Calculated properties

(1 0 0)-oriented FeRhCo$_{2}$ surface (space group I-4m2, No. 119), slab thickness = 3.6 Å / HSE06 / E$_{vac}$ − E$_{F}$ 4.3 eV